Calculated properties

formula	case	method	remark	O 1s XPS binding energy shift (initial-state approximation) referenced to the mean of all O sites in the defect-free film [eV]	initial-state ΔBE(O 1s) vs. the same atom without the defect [eV]
amorphous In-Ga-Zn-O (In:Ga:Zn = 1:2:1)	O atom (bonded to 1 In, 1 Ga and 2 Zn; 2.83 Å from the defect) at an O vacancy holding two H (charge 0; as two H on metals; the missing O was bonded to 1 In, 1 Ga and 1 Zn; nearest metals Zn at 1.8 Å, Ga at 2.1 Å, In at 2.6 Å, Ga at 3.1 Å and Ga at 3.2 Å)	r2SCAN	not checked against measurements; a learned potential made the glass; with the core hole its sign may differ	0.17	0.04
amorphous In-Ga-Zn-O (In:Ga:Zn = 2:1:1)	O atom (bonded to 3 In and 1 Ga; 3.47 Å from the defect) at an O vacancy with one H 2.6 Å away (charge -1; as H on metal; the missing O was bonded to 3 In; the metals nearest to the vacant site are In at 1.7 Å, In at 1.8 Å, In at 2.3 Å, In at 3.1 Å and Ga at 3.4 Å)	r2SCAN	not checked against measurements; a learned potential made the glass; it may ionize in a larger cell; metals trap two of the electrons, and in HSE06 such forms are almost never as stable as charge +1; without the cell's charged background, about 0.2 eV higher per unit of positive charge; with the core hole its sign may differ	-0.12	-0.32
amorphous GaZnO_x (Ga/Zn = 5/1)	O atom (bonded to 1 Ga and 2 Zn; 2.98 Å from the defect) at an O vacancy with one H 2.9 Å away (charge -1; as H on metal; the missing O was bonded to 3 Ga; the metals nearest to the vacant site are Ga at 1.6 Å, Ga at 1.6 Å, Ga at 2.1 Å, Ga at 3.4 Å and Ga at 3.4 Å)	r2SCAN	not checked against measurements; a learned potential made the glass; metals trap two of the electrons; without the cell's charged background, about 0.2 eV higher per unit of positive charge; with the core hole its sign may differ	-0.65	-0.29
amorphous In-Ga-Zn oxide (In:Ga:Zn = 3:1:2)	O atom (bonded to 2 In and 1 Ga; 2.58 Å from the defect) at an O vacancy with one H 4.4 Å away (charge -1; as H on metal; the missing O was bonded to 3 In; the metals nearest to the vacant site are In at 1.5 Å, In at 2.2 Å, Ga at 2.5 Å, In at 2.7 Å and In at 3.5 Å)	r2SCAN	not checked against measurements; a learned potential made the glass; it may ionize in a larger cell; metals trap two of the electrons, and in HSE06 such forms are almost never as stable as charge +1; includes a lasting rearrangement of the glass; without the cell's charged background, about 0.2 eV higher per unit of positive charge; with the core hole its sign may differ	-0.10	0.20
amorphous GaZnO_x (Ga/Zn = 1/2)	O atom (bonded to 1 Ga and 2 Zn; to 1 Ga and 3 Zn without the defect; 3.89 Å from the defect) at an O vacancy (charge 0; the missing O was bonded to 4 Zn; nearest metals Zn at 1.7 Å, Zn at 1.8 Å, Zn at 2.0 Å, Zn at 3.1 Å and Zn at 3.3 Å)	r2SCAN	not checked against measurements; a learned potential made the glass; with the core hole its sign may differ	-0.58	-0.40
amorphous InZnO_x (In/Zn = 5/1)	O atom (bonded to 4 In; 3.97 Å from the defect) at interstitial H (charge -1; as H on metal; nearest metals In at 1.8 Å, In at 1.9 Å, Zn at 2.2 Å, Zn at 3.5 Å and In at 3.5 Å)	r2SCAN	not checked against measurements; a learned potential made the glass; usually not the lowest form at this charge; without the cell's charged background, about 0.2 eV higher per unit of positive charge; with the core hole its sign may differ	0.20	0.02
amorphous In-Ga-Zn oxide (In:Ga:Zn = 1:3:6)	O atom (bonded to 1 In, 1 Ga and 2 Zn; 3.37 Å from the defect) at interstitial H (charge +1; as a hydroxyl; nearest metals Ga at 2.4 Å, Zn at 2.6 Å, Zn at 2.6 Å, Ga at 2.8 Å and Zn at 3.1 Å)	r2SCAN	not checked against measurements; a learned potential made the glass; without the cell's charged background, about 0.2 eV higher per unit of positive charge; with the core hole its sign may differ	0.35	0.20
amorphous In-Ga-Zn oxide (In:Ga:Zn = 1:4:1)	O atom (neighbours Ga at 1.87 Å (which has 4 O), Ga at 1.87 Å (4 O), Ga at 1.88 Å (5 O); 3.82 Å from the defect) at an O vacancy holding one H (charge +1; as H on metal; the missing O was bonded to 1 In and 2 Ga; nearest metals Ga at 2.0 Å, In at 2.1 Å, Ga at 2.2 Å, Ga at 3.1 Å and In at 3.6 Å)	r2SCAN	not checked against measurements; a learned potential made the glass; without the cell's charged background, about 0.2 eV higher per unit of positive charge; with the core hole its sign may differ	0.30	1.05